Calculated properties

Si(111) surface with each topmost Si atom bonded to one H atom, etch step (*Si)GeH2(OH) + HCl(g) → *SiH + GeH2Cl(OH)(g) (HCl breaking the last Ge-Si back bond), 1.15 nm² surface cell
functional: r2SCAN+rVV10
zero-point energy correction to the barrier relative to the adsorbed reactant: -0.06 eV
zero-point energy difference, transition state minus isolated reactants: -0.01 eV
ZPE correction to E_ads (before reaction): 0.05 eV
zero-point energy correction to the reaction energy from separated reactants to separated products: 0.05 eV